Simulation summary

| compound | symmetry | case | theory | remark | result |
|---|---|---|---|---|---|
| delafossite CuInO2 | R-3m | +1.2% shear strain between [0001] and [1-100] | r2SCAN | - | strain energy Es 0.116 meV atom⁻¹; shear stress component 0.226 GPa |
| CsRb3TeHI | Imm2 | +4.5% shear strain between [100] and [010] | PBEsol+D3 | - | strain energy Es 1.721 meV atom⁻¹; shear stress component 0.303 GPa |
| Cd3PBrI2 | Pm | -1.5% uniaxial strain along [010] | r2SCAN | - | strain energy Es 0.872 meV atom⁻¹; uniaxial stress (+ tensile, − compressive) -0.532 GPa |
| lithium hydride | R3m | -4.5% biaxial strain in the (0001) plane, other dimensions held | PBEsol | - | strain energy Es 12.41 meV atom⁻¹; average of the two in-plane principal stresses (tension taken as positive) -6.003 GPa |
| 2H-gallium(II) sulfide | - | +2% uniaxial strain along [11-20] | r2SCAN+D3(BJ) | - | strain energy Es 2.904 meV atom⁻¹; uniaxial stress (+ tensile, − compressive) 2.128 GPa |
| lead telluride | P6_3/mmc | -0.8% uniaxial strain along [11-20] | r2SCAN | - | strain energy Es 0.275 meV atom⁻¹; uniaxial stress (+ tensile, − compressive) -0.310 GPa |
| rock-salt cadmium sulfide | - | +2% biaxial strain in the (001) plane, other dimensions held | PET-OMat-S (machine-learned potential) | - | strain energy Es 7.766 meV atom⁻¹; average of the two in-plane principal stresses (tension taken as positive) 2.892 GPa |
| aluminum nitride | - | +4.5% shear strain between [1-100] and [11-20] | PBEsol | - | strain energy Es 8.029 meV atom⁻¹; shear stress component 5.452 GPa |
| 4H-SiC | P63mc | -0.5% biaxial strain in the (11-20) plane | MEAM (force field) | - | strain energy Es 0.807 meV atom⁻¹; average of the two in-plane principal stresses (tension taken as positive) -2.508 GPa |
| In4AsSb3 | Pmm2 | +2% biaxial strain in the (001) plane | PET-OMat-S (machine-learned potential) | - | strain energy Es 4.285 meV atom⁻¹; average of the two in-plane principal stresses (tension taken as positive) 1.015 GPa |
| MgInAlSe4 | I-4 | +1.5% biaxial strain in the (110) plane | r2SCAN | - | strain energy Es 2.525 meV atom⁻¹; average of the two in-plane principal stresses (tension taken as positive) 0.979 GPa |
| aluminum phosphate | P2_1 | +1.2% biaxial strain in the (001) plane | PET-OMat-S (machine-learned potential) | - | strain energy Es 0.326 meV atom⁻¹; average of the two in-plane principal stresses (tension taken as positive) 0.226 GPa |
| ZnS | P3m1 | +2% biaxial strain in the (10-10) plane | PBEsol | - | strain energy Es 6.502 meV atom⁻¹; average of the two in-plane principal stresses (tension taken as positive) 2.661 GPa |
| MgCd4Se5 | R3m | +1.2% biaxial strain in the (0001) plane | LDA | doubtful: the cell isn't fully relaxed | strain energy Es 2.206 meV atom⁻¹; average of the two in-plane principal stresses (tension taken as positive) 1.083 GPa |
| CuNiGe3O8 | Cm | -2.25% biaxial strain in the (100) plane, other dimensions held | HSE06 | doubtful: two programs disagree under PBEsol | strain energy Es 17.16 meV atom⁻¹ |
| Cd2SSe | R3m | +3% biaxial strain in the (0001) plane | PBEsol | - | strain energy Es 13.21 meV atom⁻¹; average of the two in-plane principal stresses (tension taken as positive) 2.637 GPa |